Relaxed structures from a DFT study of an N vacancy near the interface of HfO2 on GaN(0001)

They can include metastable forms and reference structures, such as a clean host or a free molecule. Learned potentials proposed many of the starting structures, and made any amorphous part.

A periodic cell (Ga150H8Hf72N149O146, charge +2, net moment 1 μB), relaxed in HSE06:
525
Lattice="11.037 11.47 0 -11.92 11.47 0 0.3635 -0.1144 23.3649" pbc="T T T"
N 0.606 1.713 0.103
N -2.551 2.66 0.106
N -0.369 4.731 0.132
N -6.584 6.399 0.11
N -1.195 7.868 0.055
N -10.494 10.33 0.088
N 0.987 10.28 0.102
N -5.177 11.9 0.083
N 6.263 11.928 0.079
N -2.967 14.094 0.1
N -6.078 14.897 0.078
N 5.276 14.895 0.142
N -1.664 19.397 0.089
N 2.654 3.997 0.238
N -3.427 5.624 0.206
N 4.911 6.466 0.213
O 1.907 7.113 0.233
N -4.466 8.634 0.186
N 7.002 8.674 0.189
N -7.3 9.368 0.2
N 4.171 9.399 0.229
N 0.136 13.109 0.168
N 2.111 15.485 0.157
N -0.968 16.231 0.158
N 1.405 18.555 0.167
N -2.135 10.942 0.299
N 9.334 10.996 0.301
N -8.24 12.488 0.296
N 3.196 12.49 0.32
N -3.905 17.154 0.276
Ga 4.46 4.621 0.73
Ga 0.516 8.51 0.718
Ga -2.651 9.091 0.693
Ga -8.67 10.625 0.724
Ga 0.121 19.957 0.705
Ga -3.102 20.602 0.714
Ga -0.777 2.972 0.842
Ga 1.351 5.3 0.846
Ga -1.594 6.104 0.779
Ga -5.626 10.089 0.831
Ga 5.847 10.104 0.84
Ga 2.796 10.637 0.756
Ga -3.421 12.342 0.799
Ga 8.022 12.357 0.788
Ga -6.495 13.14 0.84
Ga -1.205 14.419 0.815
Ga -4.33 15.294 0.796
Ga 7.044 15.283 0.811
Ga 3.897 16.08 0.777
Ga 0.801 16.786 0.808
Ga -2.09 17.623 0.834
Ga -4.834 6.866 0.934
Ga -7.91 7.643 0.897
Ga -11.81 11.463 0.95
Ga 4.921 13.131 0.872
Ga 1.793 13.711 0.918
Ga 6.663 6.916 0.978
Ga 3.651 7.705 0.966
Ga -0.338 11.443 0.971
Ga -9.611 13.69 0.956
N 4.477 4.602 2.738
N -1.688 6.103 2.737
N 0.523 8.408 2.691
N -2.584 9.145 2.695
N -8.736 10.698 2.725
N 2.731 10.693 2.749
N 8.026 12.263 2.746
N 0.078 19.902 2.701
N -3.03 20.643 2.711
N -0.796 3.028 2.792
N -3.912 3.835 2.764
N 1.385 5.36 2.779
N -4.803 6.864 2.832
N -7.89 7.644 2.819
N -5.641 9.989 2.783
N 5.835 10 2.798
N -11.846 11.466 2.843
N -3.44 12.247 2.756
N -6.532 13.032 2.777
N 4.928 13.028 2.801
N 1.829 13.748 2.843
N -1.232 14.497 2.791
N -4.325 15.312 2.769
N 3.992 16.074 2.754
N 0.911 16.82 2.768
N -2.135 17.606 2.783
N 6.686 6.891 2.874
N 3.586 7.654 2.862
N -0.371 11.437 2.867
N -9.64 13.738 2.86
Ga -2.58 2.559 3.418
Ga 2.732 4.083 3.408
Ga -0.377 4.827 3.412
Ga -3.449 5.604 3.424
Ga 4.913 6.356 3.449
Ga 1.81 7.14 3.429
Ga -1.253 7.9 3.365
Ga -4.338 8.678 3.395
Ga 7.145 8.699 3.424
Ga -7.415 9.441 3.392
Ga 4.067 9.46 3.423
Ga -10.488 10.179 3.404
Ga 0.985 10.166 3.418
Ga -2.162 10.922 3.402
Ga 9.319 10.944 3.398
Ga -5.201 11.758 3.416
Ga 6.269 11.766 3.428
Ga -8.286 12.459 3.416
Ga 3.164 12.47 3.42
Ga -3.004 14.024 3.413
Ga -6.101 14.821 3.4
Ga 5.341 14.823 3.407
Ga 2.241 15.556 3.418
Ga -0.834 16.297 3.417
Ga -3.885 17.083 3.445
Ga 4.452 17.829 3.44
Ga 1.36 18.605 3.399
Ga -1.688 19.398 3.38
Ga 0.509 1.774 3.479
Ga 0.062 13.239 3.468
N -1.258 7.884 5.333
N -7.429 9.415 5.35
N -1.698 19.371 5.348
N 0.503 1.773 5.408
N -2.578 2.539 5.376
N 2.716 4.07 5.364
N -0.378 4.825 5.369
N -3.46 5.597 5.373
N 4.921 6.361 5.39
N 1.817 7.119 5.377
N -4.342 8.648 5.352
N 7.14 8.661 5.375
N 4.052 9.416 5.372
N -10.518 10.178 5.36
N 0.956 10.158 5.369
N -2.147 10.923 5.354
N 9.335 10.939 5.352
N -5.212 11.715 5.361
N 6.262 11.719 5.369
N -8.306 12.466 5.36
N 3.16 12.463 5.367
N 0.06 13.234 5.406
N -3.011 14.003 5.375
N -6.105 14.783 5.355
N 5.358 14.787 5.358
N 2.259 15.541 5.371
N -0.824 16.299 5.38
N -3.898 17.073 5.392
N 4.474 17.832 5.379
N 1.377 18.594 5.362
Ga 2.288 2.274 5.983
Ga -0.818 3.051 6.033
Ga 4.485 4.576 5.997
Ga 1.386 5.331 6.012
Ga -1.695 6.108 6.003
Ga -4.798 6.874 6.007
Ga 6.689 6.88 6.017
Ga 3.591 7.633 6.004
Ga 0.492 8.384 6.017
Ga -2.584 9.148 6.009
Ga 8.901 9.16 6.02
Ga -5.665 9.922 5.986
Ga 5.815 9.928 6.003
Ga -8.75 10.68 5.994
Ga 2.721 10.677 6
Ga -0.381 11.436 5.988
Ga 11.101 11.444 5.995
Ga -3.448 12.211 6
Ga 8.025 12.213 6.004
Ga -6.537 12.986 5.974
Ga 4.93 12.987 5.975
Ga 1.836 13.747 5.992
Ga -1.254 14.522 6.034
Ga -4.335 15.282 5.996
Ga 7.126 15.282 6
Ga 4.025 16.052 5.998
Ga 0.939 16.813 6.017
Ga -2.13 17.589 6.014
Ga 3.146 19.108 5.999
Ga 0.059 19.866 6.007
N 2.283 2.259 7.93
N 4.486 4.56 7.94
N -5.673 9.9 7.935
N 5.803 9.898 7.949
N -8.758 10.672 7.941
N 2.713 10.655 7.945
N -0.38 11.436 7.939
N 11.096 11.45 7.948
N -6.535 12.959 7.915
N 4.938 12.956 7.914
N 1.841 13.73 7.938
N -4.33 15.266 7.949
N 4.029 16.039 7.939
N -0.814 3.042 8.005
N 1.381 5.313 7.978
N -1.704 6.092 7.962
N -4.81 6.862 7.968
N 6.678 6.866 7.978
N 3.579 7.607 7.962
N 0.481 8.363 7.975
N -2.588 9.14 7.967
N 8.893 9.15 7.978
N -3.443 12.187 7.953
N 8.022 12.182 7.955
N -1.244 14.515 8.007
N 7.126 15.262 7.957
N 0.946 16.801 7.983
N -2.137 17.575 7.975
N 3.144 19.094 7.96
N 0.047 19.856 7.964
Ga 3.174 12.448 8.532
Ga -8.301 12.459 8.541
Ga -6.107 14.742 8.528
Ga 5.333 14.743 8.539
Ga 0.532 1.747 8.586
Ga 2.73 4.031 8.557
Ga -0.389 4.842 8.633
Ga -3.477 5.593 8.575
Ga 4.908 6.34 8.6
Ga 1.82 7.1 8.6
Ga -1.291 7.866 8.64
Ga -4.356 8.648 8.624
Ga 7.129 8.651 8.637
Ga -7.431 9.402 8.592
Ga 4.046 9.386 8.587
Ga 0.936 10.161 8.56
Ga -2.121 10.912 8.62
Ga 9.353 10.919 8.625
Ga -5.219 11.672 8.557
Ga 6.245 11.672 8.57
Ga 0.089 13.204 8.579
Ga -3.024 13.969 8.57
Ga 8.44 13.961 8.563
Ga 2.28 15.508 8.579
Ga -0.817 16.319 8.638
Ga -3.907 17.062 8.584
Ga 4.454 17.811 8.61
Ga 1.382 18.595 8.604
Ga -1.716 19.351 8.644
Ga 0.503 21.647 8.56
N 2.758 3.997 10.505
N -3.499 5.572 10.525
N 4.03 9.362 10.539
N 0.925 10.147 10.499
N -5.206 11.647 10.497
N 6.248 11.634 10.516
N 3.201 12.418 10.458
N -8.281 12.457 10.478
N -3.024 13.94 10.547
N 8.429 13.924 10.537
N -6.101 14.716 10.456
N 5.315 14.715 10.468
N 2.298 15.462 10.525
N -3.927 17.044 10.536
N 0.494 21.661 10.496
N 0.555 1.76 10.567
N -0.386 4.841 10.646
N 4.877 6.318 10.569
N 1.795 7.069 10.582
N -1.307 7.845 10.601
N -4.368 8.646 10.578
N 7.114 8.648 10.595
N -7.444 9.407 10.551
N -2.094 10.904 10.584
N 9.371 10.916 10.589
N 0.113 13.195 10.55
N -0.812 16.319 10.643
N 4.422 17.793 10.582
N 1.362 18.596 10.57
N -1.725 19.343 10.605
Ga -0.83 3.016 11.035
Ga -1.233 14.488 11.029
Ga -4.364 15.244 11.042
Ga 7.071 15.238 10.973
Ga 2.357 2.231 11.147
Ga 4.52 4.496 11.134
Ga 1.458 5.241 11.135
Ga -4.824 6.862 11.14
Ga 6.668 6.859 11.141
Ga 0.46 8.389 11.101
Ga -8.777 10.689 11.092
Ga 2.703 10.653 11.056
Ga -3.466 12.118 11.128
Ga 7.984 12.102 11.136
Ga -6.501 12.941 11.1
Ga 4.953 12.932 11.129
Ga 1.916 13.67 11.11
Ga 0.035 19.91 11.128
Ga 3.553 7.611 11.198
Ga -5.697 9.921 11.246
Ga -0.341 11.416 11.243
Ga 11.128 11.438 11.223
Ga 4.034 15.981 11.221
Ga 1.028 16.759 11.166
Ga 3.123 19.113 11.201
Ga -1.791 6.095 11.317
Ga -2.608 9.137 11.324
Ga 8.88 9.139 11.337
Ga 5.76 9.9 11.26
Ga -2.203 17.581 11.296
O 6.986 15.096 12.815
O -0.955 2.822 12.899
H -2.633 9.231 12.882
H 8.851 9.246 12.891
O 2.565 10.783 12.875
O -8.971 10.973 12.899
O -6.458 12.728 12.909
O 4.989 12.673 12.943
O -1.304 14.24 12.885
O -4.416 15.137 12.918
O 1.637 16.863 12.915
O 2.007 5.156 12.983
O -5.036 6.809 12.989
O 6.394 6.794 12.989
O 0.59 8.478 12.986
O -3.558 12.05 13.043
O 2.057 13.46 12.993
O -7.181 15.619 12.972
O 0.216 20.107 13.004
O 0.317 0.107 13.084
O -2.174 6.175 13.125
O 3.362 7.756 13.085
O -8.033 7.902 13.088
O 5.604 9.85 13.127
O -5.764 9.907 13.112
O -0.058 11.492 13.123
O 7.827 12.033 13.082
O -9.442 13.733 13.091
O 4.288 15.713 13.059
O -2.619 17.703 13.082
Hf -3.074 13.91 13.835
Hf 8.28 13.898 13.782
Hf 1.475 6.911 13.944
Hf 1.155 18.527 13.885
Hf 0.58 1.957 13.976
Hf 3.484 12.209 14.027
Hf -7.921 12.29 14.045
Hf 0.242 13.428 13.967
Hf -4.968 5.034 14.097
Hf -5.528 16.494 14.096
Hf -6.286 8.024 14.188
Hf 5.127 7.97 14.152
Hf 1.138 10.067 14.246
Hf 3.305 4.28 14.388
Hf -10.344 10.216 14.368
O 4.684 5.97 14.649
Hf -4.506 11.017 14.568
Hf 6.852 11.021 14.633
O -0.447 17.501 14.717
O 4.379 17.601 14.725
O -0.05 5.862 14.831
Hf 3.163 15.872 14.752
O -2.919 4.094 14.95
O 1.099 15.039 14.866
O 6.823 8.94 14.971
O -4.628 8.954 15.004
O -2.884 15.516 15.023
Hf -2.454 17.566 14.996
Hf -2.048 6.04 15.057
O -1.198 1.922 15.284
O 1.421 3.35 15.262
O 2.803 10.617 15.28
O -8.587 10.728 15.302
O -1.535 13.262 15.295
O 1.456 8.225 15.449
O -6.3 11.803 15.447
O -10.686 12.171 15.397
O -4.147 13.094 15.423
O -8.041 13.864 15.447
O 2.398 5.818 15.492
O 5.07 11.739 15.505
O 0.9 12.374 15.538
O 7.178 13.201 15.502
O 3.376 13.737 15.501
O 2.019 17.507 15.465
O -4.477 17.609 15.546
O 1.008 19.825 15.542
O 5.131 15.467 15.633
O -4.078 6.179 15.651
O -0.237 10.004 15.713
O -0.841 21.466 15.686
O -2.87 10.694 15.828
O -5.999 15.452 15.811
O 8.52 10.767 15.86
O 4.213 8.384 16.01
O -7.262 8.525 16.085
Hf 0.344 16.366 16.25
O -1.814 7.77 16.278
O -2.29 19.273 16.323
Hf 0.729 4.824 16.541
Hf 10.442 11.73 16.524
Hf -5.645 13.62 16.62
Hf -2.613 2.964 16.738
Hf -3.557 8.942 16.66
Hf 7.85 8.885 16.654
Hf -0.844 11.692 16.654
Hf 5.251 13.593 16.714
O -1.466 4.782 16.806
Hf 4.085 10.322 16.837
Hf -7.256 10.484 16.838
Hf -2.369 14.524 16.838
O -1.73 16.53 16.867
Hf 2.977 7.105 17.009
O 2.184 15.703 17.041
Hf 2.472 18.745 17.041
Hf -0.009 8.51 17.118
O 6.177 10.128 17.116
O -5.199 10.226 17.143
Hf -9.345 13.611 17.053
Hf 1.922 13.588 17.071
O -0.183 14.641 17.242
Hf -0.493 20.076 17.16
O 2.509 4.204 17.397
Hf -4.977 5.583 17.443
O 4.646 5.874 17.391
O 0.78 6.614 17.448
Hf -5.244 16.923 17.396
O 4.075 17.43 17.36
O -4.236 14.844 17.473
O 6.707 14.94 17.477
O 0.26 18.013 17.515
O 0.764 1.577 17.714
O 3.132 11.946 17.715
O 2.08 8.893 17.846
O -8.474 11.903 17.796
O 6.892 7.503 17.867
O -4.639 7.582 17.893
O 9.257 12.963 17.885
O 0.589 12.382 18.031
O -1.973 12.861 18.001
O 1.496 20.388 17.985
O -0.811 10.124 18.134
O -1.241 21.835 18.112
O 3.83 14.206 18.185
O -5.938 12.42 18.285
O 5.648 12.362 18.369
O 0.215 4.129 18.453
O 8.2 9.584 18.645
O -8.03 14.171 18.617
O -3.248 5.77 18.712
O -3.26 9.567 18.668
O -3.496 17.321 18.702
O 4.384 9.786 18.839
O -7.074 9.869 18.834
Hf 3.221 16.163 18.798
Hf -1.532 17.281 18.775
Hf 3.849 4.741 18.946
Hf -1.291 5.478 18.869
O 3.078 6.762 19.105
O -1.175 7.524 19.101
Hf 6.35 10.526 19.12
O -5.985 16.007 19.097
O 2.494 18.15 19.131
O -1.457 19.295 19.077
Hf -0.403 2.347 19.195
Hf -5.08 10.558 19.165
Hf -0.363 13.736 19.235
O 5.235 16.289 19.267
O 1.521 14.726 19.359
O -1.646 15.35 19.434
O -1.957 3.616 19.607
Hf 3.854 12.476 19.649
Hf -3.58 7.603 19.663
Hf 2.832 8.869 19.745
Hf -7.623 12.502 19.706
Hf -4.011 19.083 19.705
Hf -8.638 9.004 19.779
Hf -1.784 10.466 19.888
Hf 9.653 10.496 19.883
O -0.175 0.673 20.349
O 2.158 4.586 20.337
O -5.026 8.908 20.413
O 6.412 8.867 20.4
O 2.429 10.693 20.423
O -3.535 11.628 20.35
O 7.9 11.642 20.38
O -0.597 12.056 20.428
O -8.989 10.834 20.511
O 5.255 11.434 20.739
O -6.115 11.489 20.749
O 1.312 7.643 20.838
O -6.339 13.904 20.816
O 4.97 13.897 20.771
O 0.919 19.466 20.904
O 4.432 5.176 21.031
O -1.39 5.806 21.015
O -2.425 8.767 20.976
O -9.337 13.242 21.026
O 3.335 16.182 20.987
O -1.914 17.488 20.951
O -2.873 20.27 20.979
O -7.464 7.971 21.108
O -0.186 9.781 21.064
O 2.323 13.01 21.125
Hf -5.645 15.826 21.052
O 0.744 16.71 21.122
O -4.961 17.918 21.148
O -0.72 21.404 21.143
O -0.117 3.047 21.175
O -4.606 6.428 21.151
Hf -0.655 7.792 21.228
O -3.814 14.826 21.18
Hf 5.517 15.848 21.17
O 3.925 7.973 21.257
O -0.334 14.323 21.292
O 7.272 14.808 21.337
Hf -1.074 19.368 21.313
Hf 2.725 6.288 21.359
Hf 6.584 12.743 21.47
Hf -4.738 12.784 21.496
Hf 1.601 14.896 21.512
Hf 2.173 17.966 21.454
Hf 0.99 11.403 21.583
Hf -10.525 11.516 21.578
Hf -1.878 15.504 21.592
Hf -1.822 3.917 21.665
Hf 1.725 3.418 21.877
Hf -5.684 8.016 22.045
Hf 5.767 7.97 22.049
H -3.274 5.81 22.612
H -1.708 10.879 22.652
H 9.762 10.884 22.653
H -7.891 12.505 22.653
H 3.528 12.487 22.672
H -3.667 17.277 22.653
